Calculated properties

We ran PET-MAD-S 1.6+D3(BJ) (machine-learned potential) on In3Ga2AlP6 in Cm (+1% uniaxial strain along [100]) and found that its energy relative to the unstrained cell is 0.859 meV/atom and its uniaxial stress, positive in tension is 1.217 GPa. When W2Mo2Ge3Si5 in Pm (under uniaxial strain of +3% in the [010] direction, other dimensions fixed) is calculated with GGA-PBEsol, the energy relative to the unstrained cell is 16.17 meV/atom and the uniaxial stress, positive in tension is 12.10 GPa. We ran PET-OMat-S (machine-learned potential) on MoPt in P-6m2 ((0001) in-plane biaxial strain of -3%, no out-of-plane cell relaxation) and found that its energy relative to the unstrained cell is 50.69 meV/atom and its mean in-plane stress, positive in tension is -19.00 GPa. We ran GGA-PBEsol on Al2CTe in R3m (-2% uniaxial strain along [1-100]) and found that its energy relative to the unstrained cell is 2.927 meV/atom and its uniaxial stress, positive in tension is -2.785 GPa. We ran PET-OMat-S (machine-learned potential) on Ba2Fe2OS2F2 in I4/mmm (-3.6% uniaxial strain along [001], other dimensions held) and found that its energy relative to the unstrained cell is 6.696 meV/atom and its uniaxial stress, positive in tension is -3.248 GPa. When Fe4Co3Pt in P4/mmm (+2% biaxial strain in the (100) plane) is calculated with EAM (force field), the energy relative to the unstrained cell is 4.981 meV/atom and the mean in-plane stress, positive in tension is 3.542 GPa. When MnFePtNi9 in P4mm (shear strain of +4.5% between the [001] and [110] directions) is calculated with SevenNet-0 (machine-learned potential), the energy relative to the unstrained cell is 6.365 meV/atom and the shear stress is 3.979 GPa. When Ti4MoC5 in R-3m (uniaxial [0001] strain of +1.5%) is calculated with GFN1-xTB (tight binding), the energy relative to the unstrained cell is 1.991 meV/atom and the uniaxial stress, positive in tension is 4.175 GPa. We ran PET-OMAD-S (machine-learned potential) on Hf2Zr2WC5 in R-3m (+1% biaxial strain in the (0001) plane, other dimensions held) and found that its energy relative to the unstrained cell is 4.324 meV/atom and its mean in-plane stress, positive in tension is 5.699 GPa. When TaMoCo6 in P4/mmm (+3% biaxial strain in the (001) plane) is calculated with MACE-MPA-0 (machine-learned potential), the energy relative to the unstrained cell is 20.84 meV/atom and the mean in-plane stress, positive in tension is 8.453 GPa. We ran GGA-PBEsol on Ge3Si3C2 in Pmm2 ((001) in-plane biaxial strain of +2.4%) (remark: doubtful) and found that its energy relative to the unstrained cell is 9.806 meV/atom. When MoAg in Cmmm ((001) in-plane biaxial strain of +0.8%) is calculated with MACE-MPA-0 (machine-learned potential), the energy relative to the unstrained cell is 2.381 meV/atom and the mean in-plane stress, positive in tension is 2.838 GPa.